Formula & Symmetry & Method & Result \\
\hline
Rh$_{2}$PtCu & R3m & DFT-r2SCAN & average atomic basin volume of rhodium from Bader analysis 13.9 Å3; average atomic basin volume of platinum from Bader analysis 15.8 Å3; average atomic basin volume of copper from Bader analysis 11.1 Å3 \\
La$_{6}$CoIrSn$_{2}$ & C2/m & DFT-r2SCAN & average atomic basin volume of lanthanum from Bader analysis 26.7 Å3; average atomic basin volume of cobalt from Bader analysis 22.4 Å3; average atomic basin volume of iridium from Bader analysis 31.2 Å3; average atomic basin volume of tin from Bader analysis 53.2 Å3 \\
TiNbNi & Ima2 & DFT-r2SCAN & average atomic basin volume of titanium from Bader analysis 11.3 Å3; average atomic basin volume of niobium from Bader analysis 18.3 Å3; average atomic basin volume of nickel from Bader analysis 15.5 Å3 \\
Ca2Au2Bi & Cmmm & r²SCAN+rVV10 & average atomic basin volume of calcium from Bader analysis 14.2 Å3; average atomic basin volume of gold from Bader analysis 27.5 Å3; average atomic basin volume of bismuth from Bader analysis 40.7 Å3 \\